When CdSO4 (Pmn21) is measured, the density is 4.691 g/cm³ (given as specific gravity). With r2SCAN meta-GGA, we obtain for CdSO4 (No. 216) a density ρ of 2.42 g/cc, a formation energy with respect to competing phases of 168 meV atom⁻¹ and an E_coh per atom of 3.93 eV/atom.
Calculations on MgCo (No. 227) with r2SCAN meta-GGA yield a density ρ of 4.54 g/cc, a formation energy with respect to competing phases of 42 meV atom⁻¹, an E_coh per atom of 3.18 eV/atom and a density of states at the Fermi level of 0.75 per eV per atom.
With r2SCAN meta-GGA, we obtain for SrLaNiRuO6 (Pc) a density ρ of 6.62 g/cc, a formation energy with respect to competing phases of -26 meV atom⁻¹ and an E_coh per atom of 5.69 eV/atom.
With r2SCAN meta-GGA, we obtain for Nb2Se2S (No. 11) a density ρ of 6.28 g/cc, a formation energy with respect to competing phases of 38 meV atom⁻¹, an E_coh per atom of 5.28 eV/atom and a density of states at the Fermi level of 0.37 per eV per atom.
With r2SCAN meta-GGA, we obtain for HfSnO4 (P2/c) a density ρ of 8.27 g/cc, a formation energy with respect to competing phases of 31 meV atom⁻¹ and an E_coh per atom of 6.30 eV/atom.
Calculations on MnCoAl5 (No. 123) with r2SCAN meta-GGA yield a density ρ of 4.01 g/cc, a formation energy with respect to competing phases of 47 meV atom⁻¹, an E_coh per atom of 3.98 eV/atom and a density of states at the Fermi level of 0.28 per eV per atom.
With r2SCAN meta-GGA, we obtain for Sr2MgMoO6 (No. 225) (no spin) a density ρ of 5.29 g/cc and an E_coh per atom of 5.68 eV/atom.
With r2SCAN meta-GGA, we obtain for Ta3BC2 (No. 63) a density ρ of 14.25 g/cc, an E_coh per atom of 8.30 eV/atom and a density of states at the Fermi level of 0.213 per eV per atom.
Calculations on Cr3NbS8 (R-3m) with r2SCAN meta-GGA yield a density ρ of 3.71 g/cc, a formation energy with respect to competing phases of 111 meV atom⁻¹, an E_coh per atom of 4.24 eV/atom and a density of states at the Fermi level of 0.55 per eV per atom.
With r2SCAN meta-GGA, we obtain for stannite Cu2BeSnS4 a density ρ of 4.33 g/cc and a formation energy with respect to competing phases of 26 meV atom⁻¹.
With r2SCAN meta-GGA, we obtain for K2AgF4 (P21/c) a density ρ of 3.60 g/cc, a formation energy with respect to competing phases of -10 meV atom⁻¹ and an E_coh per atom of 3.45 eV/atom.
With r2SCAN meta-GGA, we obtain for BiTiRuO6 (P312) a density ρ of 6.63 g/cc, a formation energy with respect to competing phases of -3 meV atom⁻¹ and an E_coh per atom of 5.27 eV/atom.
Calculations on ScPd2B (No. 180) with r2SCAN meta-GGA yield a density ρ of 7.50 g/cc, a formation energy with respect to competing phases of 151 meV atom⁻¹, an E_coh per atom of 5.27 eV/atom and a density of states at the Fermi level of 0.19 per eV per atom.
Measurements on TiS (P63/mmc) find a density of 4.46 g/cm³. With r2SCAN meta-GGA, we obtain for TiS (P-6m2) a density ρ of 4.47 g/cc, a formation energy with respect to competing phases of -124 meV atom⁻¹, an E_coh per atom of 5.47 eV/atom and a density of states at the Fermi level of 0.15 per eV per atom.
Calculations on Mg3Ag7Hg2 (No. 123) with r2SCAN meta-GGA yield a density ρ of 9.28 g/cc, a formation energy with respect to competing phases of 36 meV atom⁻¹, an E_coh per atom of 2.27 eV/atom and a density of states at the Fermi level of 0.32 per eV per atom.
With r2SCAN meta-GGA, we obtain for Cr3PdN (P-4m2) a density ρ of 7.31 g/cc, a formation energy with respect to competing phases of 24 meV atom⁻¹, an E_coh per atom of 4.25 eV/atom and a density of states at the Fermi level of 0.58 per eV per atom.
With r2SCAN+U, we obtain for Li2MnF5 (C2/c) a density ρ of 3.24 g/cc and a formation energy with respect to competing phases of -1 meV atom⁻¹.
Calculations on β-CsBiS2 (No. 14) with r2SCAN+rVV10 yield a density ρ of 5.07 g/cc, a formation energy with respect to competing phases of 30 meV atom⁻¹ and an E_coh per atom of 3.27 eV/atom.
Calculations on Co2(PO4)(OH) (Pnnm) with r2SCAN+U+rVV10 yield a density ρ of 3.83 g/cc and a formation energy with respect to competing phases of -13 meV atom⁻¹.
Experimentally, LiAlO2 (Pna21) has a density of 2.685 g/cm³ (β, orthorhombic). Calculations on beta-LiAlO2 with r2SCAN meta-GGA yield a density ρ of 2.72 g/cc, a formation energy with respect to competing phases of 6 meV atom⁻¹ and an E_coh per atom of 5.67 eV/atom.
Calculations on Mn2Se3 (No. 148) with r2SCAN+rVV10 yield a density ρ of 5.50 g/cc, a formation energy with respect to competing phases of 25 meV atom⁻¹, an E_coh per atom of 3.76 eV/atom and a density of states at the Fermi level of 0.44 per eV per atom.
Calculations on Si2Se (No. 63) with r2SCAN meta-GGA yield a density ρ of 3.17 g/cc, a formation energy with respect to competing phases of 58 meV atom⁻¹ and an E_coh per atom of 4.16 eV/atom.
With r2SCAN+U, we obtain for CoO2 (No. 12) a density ρ of 4.81 g/cc and a formation energy with respect to competing phases of 159 meV atom⁻¹.
Calculations on La2CCl (No. 166) with r2SCAN meta-GGA yield a density ρ of 5.70 g/cc, a formation energy with respect to competing phases of -39 meV atom⁻¹, an E_coh per atom of 5.46 eV/atom and a density of states at the Fermi level of 0.41 per eV per atom.
Calculations on Cu2Ga2Te3S (No. 5) with r2SCAN+rVV10 yield a density ρ of 5.76 g/cc, a formation energy with respect to competing phases of 29 meV atom⁻¹ and an E_coh per atom of 3.50 eV/atom.
With r2SCAN meta-GGA, we obtain for C4H4N8 (No. 14) a density ρ of 1.62 g/cc, a formation energy with respect to competing phases of 457 meV atom⁻¹ and an E_coh per atom of 4.55 eV/atom.
With r2SCAN meta-GGA, we obtain for dehydrated hemimorphite (Zn4Si2O7(OH)2) a density ρ of 3.33 g/cc, a formation energy with respect to competing phases of 28 meV atom⁻¹ and an E_coh per atom of 4.69 eV/atom.
Calculations on Ho2GaSi (No. 11) with r2SCAN meta-GGA yield a density ρ of 8.00 g/cc, a formation energy with respect to competing phases of -14 meV atom⁻¹ and a density of states at the Fermi level of 0.52 per eV per atom.
In the lab, Zn2TiO4 (spinel, Fd-3m) shows a density of 5.12 g/cm³. With r2SCAN meta-GGA, we obtain for tetragonal Zn2TiO4 a density ρ of 5.34 g/cc, a formation energy with respect to competing phases of 13 meV atom⁻¹ and an E_coh per atom of 5.07 eV/atom.
As measured, CuGaGeS4 (tetragonal) has a density of 3.88 g/cm³ (calculated from lattice parameters, X-ray). With r2SCAN meta-GGA, we obtain for CuGaGeS4 (No. 82) a density ρ of 3.93 g/cc, a formation energy with respect to competing phases of 2 meV atom⁻¹ and an E_coh per atom of 3.78 eV/atom.
With r2SCAN meta-GGA, we obtain for TlSr2IrO6 (P-1) a density ρ of 8.02 g/cc, a formation energy with respect to competing phases of 43 meV atom⁻¹ and an E_coh per atom of 4.77 eV/atom.
Calculations on LiNi3AlO5 (No. 8) with r2SCAN+U yield a density ρ of 5.52 g/cc and a formation energy with respect to competing phases of 34 meV atom⁻¹.